Computed values

Cu2InGaSe4 [I-4]; GAM (remark: without LO-TO splitting); highest zone-center phonon frequency 203 cm⁻¹
Mo$_2$GaC [P$\bar{6}$m2, no. 187]; DFT-HSE06 (remark: without LO-TO splitting); highest zone-center phonon frequency 682 cm⁻¹
In$_3$GaP$_3$As [Amm2, no. 38]; SevenNet-0 (machine-learned potential) (remark: without LO-TO splitting); highest zone-center phonon frequency 323 cm⁻¹
ThCr2Si2-type SrCo$_2$Si$_2$; DFT-HSE06 (remark: without LO-TO splitting); highest zone-center phonon frequency 408 cm⁻¹
Na$_2$TiTeO$_6$ [R$\bar{3}$, no. 148]; DFT-r2SCAN (remark: without LO-TO splitting); highest zone-center phonon frequency 863 cm⁻¹
RbLaSeTe [R3m, no. 160]; DFT-PBEsol (remark: without LO-TO splitting); highest zone-center phonon frequency 153 cm⁻¹
Si$_3$Ge$_2$Sn [I$\bar{4}$m2, no. 119]; PET-MAD-S 1.6 (machine-learned potential) (remark: without LO-TO splitting); highest zone-center phonon frequency 459 cm⁻¹
HfZn3 [Pm-3m]; DFT-PBEsol (remark: without LO-TO splitting); highest zone-center phonon frequency 197 cm⁻¹